DFT results

Crystal  System  Functional  Shortest bond length W-N [Å]  Longest bond length W-N [Å]  Bond length W-Ir (to the surface) [Å]  Height above the adsorbate-free surface's top heavy atom [Å]
adsorbate-free Ir (111) facet  W atom (bonded to 4 N, and to Ir of the surface) of intact adsorbed W(NtBu)2(NMe2)2, adsorbate coverage of 0.63 per nm²  r2SCAN+rVV10  1.77  2.22  2.61  2.4